Calculated properties

At the r²SCAN level, Ti3Co2Ag in P4/mmm shows an electric field gradient (EFG) Vzz at cobalt nuclei of 0.40 ×10²¹ V/m², a ηQ(Co) of 0.00, a magnitude of e²qQ/h at the Co site of 4.02 MHz, a Co NQR frequency ν_NQR (highest line) of 0.862 MHz, an electric field gradient (EFG) Vzz at silver nuclei of -3.03 ×10²¹ V/m² and a ηQ(Ag) of 0.00.
According to r²SCAN, Ca2Cu15Ag2 in R-3m has a CIE L* of 83, a redness (a*) of 6, a CIELAB yellow-blue coordinate b* of 5 and a chroma C* of 8.
At the r²SCAN level, Cu2PS3 in Imm2 shows a volume-specific absorption cross-section σ_abs/V of a small sphere in H₂O (400–700 nm) of 9.7 μm²/μm³ and a volume-specific absorption cross-section σ_abs/V of a small sphere in H₂O (700–1350 nm) of 4.8 μm²/μm³.
According to r2SCAN+rVV10, C12H8Cl3NO2S in P-1 has a mh at 15° to the (001) plane normal of 4.8 m_e, a hole effective mass at 27° from [1−10] of 7.1 m_e and a hole effective mass at 5° from [110] of 36 m_e.
At the r²SCAN level, Li2SiAs2 in Ibam shows an electron effective mass along [100] of 0.33 m_e, an effective electron mass in the b direction of 0.43 m_e and an electron m* (∥ c) of 0.46 m_e.
At the r²SCAN level, Cs2S5O16 in P2_1 shows a dE_g/dP of 90.0 meV/GPa, a calculated dE_g/d ln V of -1.21 eV, a calculated aV (lowest direct gap) of -1.21 eV and a bulk modulus −V(∂P/∂V) of 13.5 GPa.
At the r2SCAN+rVV10 level, Ca2PdSb2 in C2/m shows a volume-specific absorption cross-section σ_abs/V of a small sphere in H₂O (400–700 nm) of 15 μm²/μm³ and a volume-specific absorption cross-section σ_abs/V of a small sphere in H₂O (700–1350 nm) of 8.2 μm²/μm³.
According to r²SCAN, Eu-151 Moessbauer spectrometry of Eu2BiS4 in Pnma has an average Mössbauer isomer shift (IS) referenced to EuF3 of -6.8 mm/s.